{"formula": "Zn-site-doped InGaZnO4 (R3m, Y/(Y + Zn) = 6.25 at.%, N_Y = 7.7×10²⁰ cm⁻³)", "case": "ordered uncharged dopants in a crystal with separate gallium and zinc layers, r2SCAN-optimized lattice of the undoped material, spin-orbit effects ignored", "xc": "r2SCAN meta-GGA", "remark": "not checked against measurements", "Fermi level referenced to the CBM in the charged, jellium-compensated undoped cell with as many conduction electrons [eV]": 1.003}
{"formula": "MgZnO2(Pmc21):Ga_Zn 6.25%, 1.3×10²¹ cm⁻³", "case": "ordered alloy, periodically repeated neutral dopants, lattice constants fixed at the undoped r2SCAN values, no SOC", "xc": "TASK on r2SCAN geometries", "remark": "not checked against measurements", "Fermi level relative to the conduction band minimum [eV]": 1.023}
{"formula": "CdTe (F-43m) with Cl replacing 3.12% of the Te atoms (4.5×10²⁰ cm⁻³)", "case": "neutral dopants in a periodic supercell, lattice constants fixed at the undoped r2SCAN+rVV10 values, without SOC", "xc": "r2SCAN meta-GGA", "remark": "not checked against measurements; the sampled k-points may miss some valleys", "Fermi level referenced to the CBM in the charged, jellium-compensated undoped cell with as many conduction electrons [eV]": 1.006}
{"formula": "W-substituted cubic SrTiO3 (Pm-3m) ([W] = 2.1×10²¹ cm⁻³, 12.5% of Ti sites)", "case": "periodic dopants in charge state q = 0, undoped lattice parameters from r2SCAN, w/o SOC", "xc": "LAK on r2SCAN geometries", "remark": "not checked against measurements", "εF − εc for rigid undoped-host bands at matched electron concentration [eV]": 0.335, "rigid-band DOS at EF of the host at the same n-type carrier concentration [per eV per cm³]": 1.8e+22}
{"formula": "Zn2SnO4 (P4122) with Ce on 12.5% of the Zn sites (3.1×10²¹ cm⁻³)", "case": "periodic array of neutral dopants, site beside 4 O, at the undoped r2SCAN lattice, no spin-orbit coupling", "xc": "LAK on r2SCAN geometries", "remark": "not checked against measurements", "εF − εc for rigid undoped-host bands at matched electron concentration [eV]": 1.902, "rigid-band DOS at EF of the host at the same n-type carrier concentration [per eV per cm³]": 3.5e+21}
{"formula": "Zn2SnO4 (P4122) with Ti on 3.12% of the Zn sites (7.7×10²⁰ cm⁻³)", "case": "periodic array of neutral dopants, site beside 6 O, at the undoped r2SCAN lattice, no spin-orbit coupling", "xc": "r2SCAN meta-GGA", "remark": "not checked against measurements", "εF − εc for rigid undoped-host bands at matched electron concentration [eV]": 0.966, "rigid-band DOS at EF of the host at the same n-type carrier concentration [per eV per cm³]": 1.5e+21}
{"formula": "MgZnO2(Pmc21):Al_Zn 12.5%, 2.6×10²¹ cm⁻³", "case": "ordered alloy, periodically repeated neutral dopants, lattice constants fixed at the undoped r2SCAN values, no SOC", "xc": "TASK on r2SCAN geometries", "remark": "not checked against measurements", "Fermi level relative to the conduction band minimum [eV]": 1.474}
{"formula": "Fd-3m diamond doped to a level of 5.5×10²¹/cm³ by replacing 3.12% of its C with Sb", "case": "periodic dopants in charge state q = 0, undoped lattice parameters from r2SCAN, w/o SOC", "xc": "HSE06 on r2SCAN geometries", "remark": "not checked against measurements; the Fermi level is uncertain", "Fermi level relative to the conduction band minimum [eV]": 0.565}
{"formula": "wurtzite CdS (P6₃mc) in which I replaces 6.25% of the S atoms, a dopant density of 1.2×10²¹ cm⁻³", "case": "neutral dopants in a periodic supercell, lattice constants fixed at the undoped r2SCAN+rVV10 values, without SOC", "xc": "r2SCAN meta-GGA", "remark": "not checked against measurements", "εF − εc for rigid undoped-host bands at matched electron concentration [eV]": 1.348, "rigid-band DOS at EF of the host at the same n-type carrier concentration [per eV per cm³]": 2.3e+21}
{"formula": "Ga-site-doped InGaZnO4 (R3m, Ta/(Ta + Ga) = 4 at.%, N_Ta = 4.9×10²⁰ cm⁻³)", "case": "ordered uncharged dopants in a crystal with separate gallium and zinc layers, r2SCAN-optimized lattice of the undoped material, spin-orbit effects ignored", "xc": "r2SCAN meta-GGA", "remark": "not checked against measurements", "Fermi level referenced to the CBM in the charged, jellium-compensated undoped cell with as many conduction electrons [eV]": 1.140}
{"formula": "Zn2SnO4 (P4122) doped to 1.5×10²¹ cm⁻³ with Sb on the Zn sublattice (6.25% of sites)", "case": "neutral impurity under periodic boundary conditions, site surrounded by 4 O, site-symmetry group 2, cell held at the undoped r2SCAN lattice, without spin-orbit coupling", "xc": "TASK on r2SCAN geometries", "remark": "not checked against measurements", "Fermi level referenced to the CBM in the charged, jellium-compensated undoped cell with as many conduction electrons [eV]": 1.301}
{"formula": "MgZnO2(Pmc21):In_Mg 12.5%, 2.6×10²¹ cm⁻³", "case": "ordered alloy, periodically repeated neutral dopants, lattice constants fixed at the undoped r2SCAN values, no SOC", "xc": "TASK on r2SCAN geometries", "remark": "not checked against measurements", "εF − εc for rigid undoped-host bands at matched electron concentration [eV]": 1.484, "rigid-band DOS at EF of the host at the same n-type carrier concentration [per eV per cm³]": 3.4e+21}
{"formula": "F-43m AlP with [Te_P] = 1.5×10²¹ cm⁻³ (6.25% of P sites)", "case": "periodic dopants in charge state q = 0, undoped lattice parameters from r2SCAN, w/o SOC", "xc": "HSE06 on r2SCAN geometries", "remark": "not checked against measurements", "Fermi level relative to the conduction band minimum [eV]": 0.491}
{"formula": "AlAs (F-43m) with Si replacing 3.12% of the Al atoms (6.8×10²⁰ cm⁻³)", "case": "periodic dopants in charge state q = 0, undoped lattice parameters from r2SCAN, w/o SOC", "xc": "r2SCAN meta-GGA", "remark": "not checked against measurements", "Fermi level relative to the conduction band minimum [eV]": 0.289}
{"formula": "AlAs (F-43m) with Te replacing 3.12% of the As atoms (6.8×10²⁰ cm⁻³)", "case": "periodic dopants in charge state q = 0, undoped lattice parameters from r2SCAN, w/o SOC", "xc": "r2SCAN meta-GGA", "remark": "not checked against measurements", "Fermi level referenced to the CBM in the charged, jellium-compensated undoped cell with as many conduction electrons [eV]": 0.330}
{"formula": "cubic ZnS (F-43m) with Cl on 6.25% of the S sites (1.6×10²¹ cm⁻³)", "case": "periodic array of neutral dopants, at the undoped r2SCAN lattice, no spin-orbit coupling", "xc": "LAK on r2SCAN geometries", "remark": "not checked against measurements; the sampled k-points may miss some valleys", "Fermi level relative to the conduction band minimum [eV]": 1.007}
{"formula": "SnO2:P (P42/mnm, 2.08% of Sn sites, [P] = 5.7×10²⁰ cm⁻³)", "case": "periodic dopants in charge state q = 0, undoped lattice parameters from r2SCAN, w/o SOC", "xc": "LAK on r2SCAN geometries", "remark": "not checked against measurements", "εF − εc for rigid undoped-host bands at matched electron concentration [eV]": 0.861, "rigid-band DOS at EF of the host at the same n-type carrier concentration [per eV per cm³]": 1.2e+21}
{"formula": "α-Ga2O3 (R-3c) with 1.56 at.% of the Ga sublattice occupied by Si (6.5×10^20 cm^-3)", "case": "periodic dopants in charge state q = 0, undoped lattice parameters from r2SCAN, w/o SOC", "xc": "LAK on r2SCAN geometries", "remark": "not checked against measurements", "Fermi level relative to the conduction band minimum [eV]": 0.862}
{"formula": "wz-CdSe (P6_3mc) with 2.78% I substitution on the Se sublattice, 4.9×10²⁰ cm⁻³", "case": "neutral dopants in a periodic supercell, lattice constants fixed at the undoped r2SCAN+rVV10 values, without SOC", "xc": "r2SCAN meta-GGA", "remark": "not checked against measurements", "Fermi level relative to the conduction band minimum [eV]": 1.087}
{"formula": "ZnSe (F-43m) with Br replacing 3.12% of the Se atoms (6.9×10²⁰ cm⁻³)", "case": "periodic dopants in charge state q = 0, undoped lattice parameters from r2SCAN, w/o SOC", "xc": "LAK on r2SCAN geometries", "remark": "not checked against measurements; the sampled k-points may miss some valleys", "Fermi level referenced to the CBM in the charged, jellium-compensated undoped cell with as many conduction electrons [eV]": 1.074}
{"formula": "GaN (P63mc) with Cl on 2.78% of the N sites (1.2×10²¹ cm⁻³)", "case": "periodic array of neutral dopants, at the undoped r2SCAN lattice, no spin-orbit coupling", "xc": "LAK on r2SCAN geometries", "remark": "not checked against measurements", "εF − εc for rigid undoped-host bands at matched electron concentration [eV]": 1.765, "rigid-band DOS at EF of the host at the same n-type carrier concentration [per eV per cm³]": 3.3e+21}
{"formula": "H-substituted cubic SrTiO3 (Pm-3m) ([H] = 2.1×10²¹ cm⁻³, 4.17% of O sites)", "case": "periodic dopants in charge state q = 0, undoped lattice parameters from r2SCAN, w/o SOC", "xc": "r2SCAN meta-GGA", "remark": "not checked against measurements", "Fermi level relative to the conduction band minimum [eV]": 0.204}
{"formula": "Si3Ge (P-4m2) with P on 0.521% of the Si sites (1.9×10²⁰ cm⁻³)", "case": "ordered alloy, periodic array of neutral dopants, site beside 4 Si, at the undoped r2SCAN lattice, site symmetry -42m, no spin-orbit coupling", "xc": "r2SCAN meta-GGA", "remark": "not checked against measurements; another form is close in energy, and other methods may prefer it; the sampled k-points may miss some valleys", "Fermi level relative to the conduction band minimum [eV]": 0.224}
{"formula": "Zn2SnO4 (P4122) with Cl on 1.56% of the O sites (7.7×10²⁰ cm⁻³)", "case": "periodic array of neutral dopants, site beside 3 Zn and 1 Sn, at the undoped r2SCAN lattice, no spin-orbit coupling", "xc": "LAK on r2SCAN geometries", "remark": "not checked against measurements", "Fermi level relative to the conduction band minimum [eV]": 0.938}